Computed values

1. Ni3Au2CuSn6 (P-3m1), neutral Au vacancy, 36-atom cell: r2SCAN meta-GGA density of states N(E) averaged over approximately E_F ± 0.4 eV 0.433 states/eV per atom
2. monoclinic MgSc2CSb (P2/m, no. 10): GGA-PBEsol density of states N(E) averaged over approximately E_F ± 0.4 eV 0.468 states/eV per atom
3. orthorhombic Cr6Rh5Pt (Immm, no. 71): r2SCAN meta-GGA density of states N(E) averaged over approximately E_F ± 0.4 eV 1.030 states/eV per atom, spin polarisation of the electronic states near the Fermi level 20.72 %, maximum site-projected spin moment 2.502 μ_B
4. orthorhombic PdCu5 (Cmmm, no. 65), Zn atom occupying a Pd lattice site (Zn_Pd), 16.7% Zn: DFT-LDA density of states N(E) averaged over approximately E_F ± 0.4 eV 0.306 states/eV per atom
5. trigonal HfZr4Se7Te3 (P3m1, no. 156): HSE03 density of states N(E) averaged over approximately E_F ± 0.4 eV 0.163 states/eV per atom
6. AlB2-type chromium diboride, Re atom occupying a Cr lattice site (Re_Cr), 1 in 8: optB86b-vdW density of states N(E) averaged over approximately E_F ± 0.4 eV 0.647 states/eV per atom, spin polarisation of the electronic states near the Fermi level 40.10 %, net spin magnetisation per cell 9.486 μ_B, maximum site-projected spin moment 1.544 μ_B
7. cubic Lu4Se3S (Pm-3m, no. 221), neutral Lu-site vacancy (V_Lu) (next to 2 S and 4 Se), 32-atom cell: GGA-PBEsol density of states N(E) averaged over approximately E_F ± 0.4 eV 0.413 states/eV per atom
8. trigonal Mg3Y3RhCuZn (P3, no. 143), Zr atom occupying an Y lattice site (Zr_Y), 1 in 9: BEEF-vdW density of states N(E) averaged over approximately E_F ± 0.4 eV 0.784 states/eV per atom
9. hexagonal Pd7B3 (P63mc, no. 186), neutral Pd-site vacancy (V_Pd) (site 3 of 3), 40-atom cell: GGA-PBEsol density of states N(E) averaged over approximately E_F ± 0.4 eV 0.343 states/eV per atom
10. rhombohedral TiTa2Nb3C3 (R3, no. 146), neutral Ta-site vacancy (V_Ta) (site 2 of 2), 36-atom cell: r2SCAN meta-GGA density of states N(E) averaged over approximately E_F ± 0.4 eV 0.553 states/eV per atom
11. monoclinic Mo4As5P (Cm, no. 8): r2SCAN meta-GGA density of states N(E) averaged over approximately E_F ± 0.4 eV 0.406 states/eV per atom, ΔH_mix relative to Mo2P3 (C2/m) and Mo2As3 (C2/m) -1.978 meV per atom
12. tetragonal PdNi7 (P4/mmm, no. 123): r2SCAN meta-GGA density of states N(E) averaged over approximately E_F ± 0.4 eV 1.201 states/eV per atom, spin polarisation of the electronic states near the Fermi level -74.12 %, maximum site-projected spin moment 0.784 μ_B
13. Ta2GaC MAX phase (P63/mmc), As substituting for Ga, 1 in 8: GGA-PBEsol density of states N(E) averaged over approximately E_F ± 0.4 eV 0.382 states/eV per atom
14. Nb2AlC MAX phase (P63/mmc), Pb substituting for Al, 1 in 8: r2SCAN meta-GGA density of states N(E) averaged over approximately E_F ± 0.4 eV 0.359 states/eV per atom
15. cubic TiCoNiCu (F-43m, no. 216), Pt atom occupying a Ni lattice site (Pt_Ni), 1 in 8: vdW-DF-C09 density of states N(E) averaged over approximately E_F ± 0.4 eV 0.610 states/eV per atom
16. Y8Si5As (I-4): r2SCAN+rVV10 density of states N(E) averaged over approximately E_F ± 0.4 eV 0.572 states/eV per atom